DFT results

crystal, space group, theory, remark, result, experimental value
NaNbO3, P4mm, MACE-MPA-0 (machine-learned potential), -, formation enthalpy -2.57 eV atom⁻¹, "NaNbO3 (orthorhombic, Pbcm): formation enthalpy -1287 kJ/mol (298 K)"
tetragonal Sc-Pt-Pd compound ScPtPd2, P4/mmm, MACE-MPA-0 (machine-learned potential), -, "elastic stiffness constant C44 82.38 GPa; ν_VRH 0.313; speed of sound (longitudinal, polycrystalline) 4.589 km s⁻¹; transverse sound velocity v_t of the polycrystalline aggregate 2.394 km s⁻¹; elastic-constant Debye temperature T_D 314.2 K", -
tetragonal F4La2Se2Sr, I4/mmm, GGA-PBEsol, -, frequency of the lowest Γ-point optical mode (negative values denote imaginary frequencies) 65.87 cm-1, -
monoclinic Sr2AgAuO4 (strontium silver gold oxide), C2/m, HSE06 hybrid DFT, -, calculated E_g^dir 1.899 eV, -
tetragonal Cu-Zn-Al compound CuZn2Al, I-4m2, GGA-PBEsol, -, bulk elastic modulus 106 GPa, -
rhombohedral Cs-K-Au-Bi compound CsK2Au3Bi2, R-3m, GGA-PBEsol, -, highest zone-center phonon frequency of the computed cell 161.2 cm-1, -
monoclinic ordered Zr0.5Ti0.5Se1.5S1.5, Pm, DFT-LDA, -, formation enthalpy -1.13 eV atom⁻¹, -
RbMgRhH6, F-43m, r2SCAN meta-GGA, without LO-TO splitting, ω_max(Γ) 1920 cm-1, -